Calculated properties

amorphous InGaZnO_x (In/Ga/Zn molar ratio 1/2/1), In atom (bonded to 5 O at 2.04 to 2.20 Å), defect-free quenched configuration #8; LAK on r2SCAN geometries (remark: such values missed their lab check, which had only other elements; a learned potential made the glass); ¹¹⁵In nuclear quadrupole coupling constant (C_Q): -289 MHz
interstitial Fe in a-SiCN:H with 39 at.% H, in charge state +1, EF = (E_VBM + E_CBM)/2, averaged over the most favourable site per cell; r2SCAN+rVV10 on r2SCAN geometries (remark: not checked against measurements; the glass is a bond-switching model; the glass settled further in some cells); insertion energy relative to bulk Fe: 2.74 eV; formation energy with μ_Fe set to the energy of an isolated Fe atom: -2.15 eV
SiHSiH* → 2 SiH* on Rh(100); harmonic transition-state theory on RPBE//rev-vdW-DF2; common logarithm of the rate constant of the back reaction in s⁻¹ per site, at 300 °C and unit coverages: 2.4
4H-silicon carbide, V_C–Sc_Si, 4H polytype, charge -2, spin 1/2, on the hexagonal site of C and the quasi-cubic site of Si, about Cs symmetry, nucleus: Sc with 4 C at 2.18 to 2.95 Å, part of the defect and with the most spin; r2SCAN on HSE06 geometries; ∫(ρ↑ − ρ↓) dV over the atom's Voronoi cell: 0.212 electrons
TiN(111), with a full layer of O in the places of the next N, band of the symmetric Ti-O stretch of O bonded to three Ti (the lower in wavenumber of 2 such; 11 modes per cell), computational cell 0.9 nm² in area; r2SCAN+rVV10 (remark: such values missed their lab check in r2SCAN+rVV10; an idealized termination); harmonic vibrational frequency of the band's lowest mode: 526 cm^-1; position of the band's highest-lying mode in the harmonic approximation: 560 cm^-1
pristine Cu(111), adsorbed product of the step BCl3 → BCl2* + Cl*, coverage = 1.14/nm2; r2SCAN on r2SCAN+rVV10 geometries (remark: the product may have lower forms); work function after adsorption: 4.99 eV
an O vacancy with added 2 F near the interface of Si4O5N2 on Si(001), 4.7 Å into the amorphous Si4O5N2 from interface 1; HSE06 hybrid DFT (remark: one site in one model; the defect moves or rebonds away from this site; its rebonding leaves an atom further out short of a bond; its depth differs with its charge; not checked against measurements); binding energy (positive if bound) relative to 2 separate atoms of interstitial F 4.7 Å into the amorphous Si4O5N2 (Fermi level at the VBM of Si): 6.23 eV
hydroxylated monoclinic HfO2(001), with 7.6 bridging OH per nm², Hf atom (bonded to 4 N, and to 2 O of the surface) of intact adsorbed Hf(NMe2)4, coverage 0.95 per nm²; PBEsol ΔSCF on r2SCAN+rVV10 geometries (remark: not checked against measurements; at best metastable, as a reacted form is lower; less sure for a transition metal in a compound); Hf 4f7/2 chemical shift ΔEB relative to Hf with 4 N nearest neighbours in Hf(NMe2)4 vapour: 0.58 eV
α-PbO2-type TiO2 with 1 La and 1 P both substituting for Ti per 16 formula units, energetically preferred among sampled configurations, mechanically free, P1 structure; r2SCAN+rVV10 (remark: not checked against measurements; the α-PbO2-type cell is partly reconstructed; the α-PbO2-type cell's phonons weren't tested); smallest lattice constant: 4.579 Å; intermediate lattice parameter: 4.925 Å; length of the longest unit-cell vector: 5.587 Å; formula-unit volume: 31.50 Å^3; maximum deviation of the atoms from their ideal crystallographic positions: 0.90 Å
bare (100)-oriented germanium surface with asymmetric dimers in a primitive (2×2) pattern, Cl atom (bonded to Si; Cl-Si 2.23 Å) of intact adsorbed Si2Cl6, coverage = 0.78/nm2; r2SCAN+rVV10 (remark: at best metastable, as a reacted form is lower); height relative to the topmost heavy atom of the surface before adsorption: 0.9 Å
Ru (ruthenium) [P6$_{3}$/mmc, no. 194], pair of off-center substitutional F atoms on Ru sites, 96-site supercell, 2.34 Å apart, on lattice sites 2.65 Å apart, sharing no host neighbours, one F beside 2 Ru, one F beside 3 Ru; r2SCAN meta-GGA (remark: this method missed its lab check on indium's pairs in Cu and Ag; may include binding to the vacancy beside F); Eb (positive if bound): 1.421 eV
anatase (titania), Sc_Ti, charge 0, spin 1/2, about C2v symmetry, nucleus: Sc with 6 O at 2.03 to 2.24 Å, part of the defect, 2.24 Å from the atom with the most spin; DD-PBE0 on HSE06 geometries (remark: transition-metal guests' couplings missed their lab check; a lower, rearranged state exists); a_iso(⁴⁵Sc): -9.00 MHz; anisotropic hyperfine constant b of ⁴⁵Sc (A∥ = a + 2b): -0.26 MHz
Re [P63/mmc], free-standing 0.89 nm thick (0001) film, 4 atomic layers, 300 K, current along [11-20]; RPBE on rescaled r2SCAN geometries (remark: not checked against measurements); ballistic conductance per unit width for a Fermi level shift of -0.2 eV: 15.8 G₀/nm; ballistic conductance per unit width for a Fermi level shift of -0.1 eV: 15.5 G₀/nm; ballistic conductance per unit width for a Fermi level shift of +0.1 eV: 12.1 G₀/nm; ballistic conductance per unit width for a Fermi level shift of +0.2 eV: 11.9 G₀/nm
hydroxylated α-Al2O3(0001), with 15.3 bridging OH per nm², band of the O-H stretch of hydrogen-bonded OH bonded to two Al (the higher in wavenumber of 2 such; one mode per cell) at the reacting site after the step O-H* + SiPh(OMe)3 → O-SiPh(OMe)2* + MeOH, 1.4 nm² cell; rev-vdW-DF2 (remark: the product may have lower forms); average length of the stretching bonds: 0.973 Å
gaseous MoO2(acac), name: (acetylacetonato)dioxomolybdenum; binary-encounter-Bethe (BEB) theory on G0W0 levels//ωB97X-D3(BJ) (remark: not checked against measurements); total electron-impact ionization cross section at 50 eV: 20.7 Å²; total electron-impact ionization cross section at 70 eV: 22.6 Å²; total electron-impact ionization cross section at 100 eV: 22.6 Å²; total electron-impact ionization cross section at 200 eV: 18.8 Å²; total electron-impact ionization cross section at 500 eV: 11.5 Å²; total electron-impact ionization cross section at 1000 eV: 7.05 Å²
Ruddlesden-Popper Sr5Ti4O13 with 1 Ti replaced by Hf per 2 formula units, stress-free, space group C2, the ideal Ruddlesden-Popper cell's axes a ≤ b, single domain at 0 K and fixed strain; DFT-LDA (remark: the same calculation in r2SCAN+rVV10 missed its lab check; a very soft mode makes the permittivity uncertain along one axis; functionals disagree on whether it's polar); smallest principal component of the static permittivity tensor: 47.1; middle eigenvalue of ε_static: 220; largest principal static dielectric constant: 231
second transition state in the aqueous oxidation of the Si-H bond of Si(SiH3)(SnH3)(OH)-H (a cluster model of SiGeSn) by peracetic acid, 3 further explicit waters, etchant at 1 mol/L, multistep oxidation; at this point: 2 H transfers; B3LYP-D4/C-PCM; internuclear distance of the scissile Si–H bond to the leaving group: 1.489 Å; abs(ν_imag): 525 cm^-1
BAs:Ge (F-43m, N_Ge = 5.7×10²⁰ cm⁻³, 1.56% of As sites), periodic dopants in the neutral charge state, lattice vectors of the r2SCAN-relaxed undoped host, spin-orbit effects omitted; HSE06 on r2SCAN geometries (remark: not checked against measurements); distance of the Fermi level below the top of the valence band when as many holes are added to the undoped host's rigid bands: 0.248 eV; density of states at EF with the host bands unperturbed and EF shifted to give the same hole concentration: 3.6e+21 per eV per cm³
short-circuited NiSi2(001)/AlN(0001)/NiSi2(001) capacitor with a wurtzite film and Ni-terminated electrodes, 8 cation planes thick, fluorite-type NiSi2 strained to fit the film, abrupt single-domain model, polarized from bottom to top, with one N vacancy in the outermost layer at the top interface, one per 75 Å², neutral cell, planes counted from the interface that the polarization points away from; r2SCAN+rVV10 (remark: not checked against measurements; an electrode reconstructed); out-of-plane polar shift between the cation and anion sublattices at cation layer 7: 0.57 Å; out-of-plane polar shift between the cation and anion sublattices at cation layer 8: 0.68 Å
one Pt adatom on the Mo(110) surface biaxially compressed by 1.5%; GGA-PBEsol (remark: not checked against measurements); lowest hopping diffusion barrier: 0.591 eV
amorphous InGaZnO_x (In/Ga/Zn molar ratio 2/3/1), O atom (neighbours Ga at 1.80 Å (which has 5 O), In at 2.03 Å (6 O), In at 2.11 Å (6 O); 3.92 Å from the defect) at an O vacancy (charge 0; the missing O was bonded to 1 In, 1 Ga and 2 Zn; nearest metals Ga at 1.3 Å, Zn at 1.8 Å, Zn at 1.9 Å, In at 2.4 Å and In at 3.3 Å), broadening width 1 eV, energies corrected to reproduce the experimental peak in ZnO; r2SCAN with half a core hole (remark: not checked against measurements; a learned potential made the glass); σ_peak (O K-edge absorption, 1st of 2 peaks): 1.29 Mb; σ_abs at O K-edge peak 2 of 2: 0.44 Mb
hexagonal lanthana, O_i–Hf_La, charge +2, spin 1/2, about C1 symmetry, nucleus: La with 8 O at 2.34 to 3.14 Å, 4.88 Å from the atom with the most spin; DD-PBE0 on HSE06 geometries; ∫(ρ↑ − ρ↓) dV over the atom's Voronoi cell: 0.002 electrons
2H-aluminum nitride, V_N–Sc_Al, charge +2, spin 1/2, about Cs symmetry, nucleus: Al with 3 N at 1.82 to 1.84 Å, 3.25 Å from the atom with the most spin, mean of 2 alike; r2SCAN on HSE06 geometries (remark: the isotropic part lacks core polarization); a_iso(²⁷Al): 59.4 MHz; b(²⁷Al) = (A∥ − A_iso)/2: 12.7 MHz
monoclinic zirconium dioxide [P2_1/c], O_i–Nb_Zr, charge 0, spin 1/2, about C1 symmetry, nucleus: Zr with 7 O at 2.06 to 2.30 Å, 3.13 Å from the atom with the most spin; PBEsol on HSE06 geometries (remark: this charge is never the stable one); ∫(ρ↑ − ρ↓) dV over the atom's Voronoi cell: -0.005 electrons